First-principles data

Compound & Case & Theory & Remark & Result \\
\hline
C-site P complexed with H in the vicinity of the interface between SiO$_2$ and basal-plane 4H-SiC & 3.8 Å into the 4H-SiC from interface 1, the Si face, (0001), of 4H-SiC against SiO2 & DFT (r2SCAN) & one site in one model; a metastable level in HSE06; the passivant doesn't stay bonded at the defect; the same calculation in HSE06 missed its lab check & transition level above valence band of 4H-SiC (+2/+1) 1.48 eV; transition level above valence band of 4H-SiC (+1/0) 0.46 eV \\
a Si vacancy near the interface of Al2O3 on 4H-SiC(0001) & 3.3 Å into the 4H-SiC from interface 1, the Si face, (0001), of 4H-SiC against Al2O3, at a site bonded to 4 C & HISS & one site in one model; one charge is only metastable; the same calculation in HSE06 missed its lab check & transition level above valence band of 4H-SiC (-3/-4) 3.76 eV \\